DFT results

triclinic ordered In$_{0.5}$Al$_{0.25}$Ga$_{0.25}$S (#1) was studied in r²SCAN, where its E − E(C2 order, 100% unlike pairs) equals -0.590 meV atom⁻¹.
monoclinic AgAlSiTe$_2$Se$_2$ (#5) (C2 order with 33% unlike pairs) was studied in DFT-LDA (remark: doubtful: it includes the strain energy of another functional's geometry), where its E − E(C2 order, 100% unlike pairs) equals 36.70 meV atom⁻¹.